At the ωB97M-V//r2SCAN+rVV10 level, the reaction O-H* + Ge2H6 → O-GeH3* + GeH4 on dried amorphous SiO2, with strained, exposed Si and 1.4 free OH per nm² (1.45 nm² cell) (remark: r2SCAN+rVV10 missed its lab check on barriers; one patch of a glass that a learned potential made; the slab has a lower form) shows an activation barrier (from the adsorbed state) of 2.27 eV and a transition-state energy (relative to the separated reactants) of 1.68 eV. According to r2SCAN+rVV10, the etch step (*Si)2(*SiH)SiF + HCl(g) → (*Si)2SiClF + *SiH2 (HCl breaking the Si-Si dimer bond) on Si(100)-(2×1), with one H on each dimer atom (1.18 nm² cell) (remark: this method missed its lab check on barriers) has an activation barrier (from the adsorbed state) of 1.33 eV, a transition-state energy (relative to the separated reactants) of 1.10 eV, a reverse barrier of 2.22 eV and an overall barrier (largest rise from any state to a later one) of 1.33 eV.